Simulation summary

When C10H6Ga2F4N4 in C2/m is calculated with HSE06+D3, the theoretical bandgap energy is 4.96 eV.
When GdCu2O4 in I4_1/a is calculated with HISS, the theoretical bandgap energy is 0.00 eV.
When MgSbTe2Br in C2/m (on the lattice of MgSbTe2I) is calculated with DSH, the theoretical bandgap energy is 1.85 eV.
When MgTa2S4 in Imm2 (at a pressure of 4 GPa) is calculated with B3PW91, the theoretical bandgap energy is 1.03 eV.
We ran HSE06 on LaCuAuSn2 in I-4m2 (on the lattice of LaCuAuGe2) and found that its theoretical bandgap energy is 0.00 eV.
We ran PBEsol on Cr2Fe in Fmmm and found that its theoretical bandgap energy is 0.00 eV.
We ran r2SCAN on Sc7Ni2Te2 in Imm2 (+3% uniaxial strain along [100]) and found that its theoretical bandgap energy is 0.00 eV.
We ran PBEsol on Eu2H3F in P-3m1 and found that its theoretical bandgap energy is 0.00 eV.
We ran r2SCAN on cubic perovskite KNiF3 (+1.5% biaxial strain parallel to (001)) and found that its theoretical bandgap energy is 3.14 eV. Measurements on unstrained KNiF3 (cubic perovskite, Pm-3m) find a band gap of 6.2 eV (approximate value).
We ran evGW0@r2SCAN on NaNbI5Cl in P1 and found that its theoretical bandgap energy is 1.76 eV.
When CuAl3P2S2 in P-4m2 is calculated with PBEsol, the theoretical bandgap energy is 1.16 eV.
When Y2S2Te in I4/mmm is calculated with r2SCAN, the theoretical bandgap energy is 1.14 eV.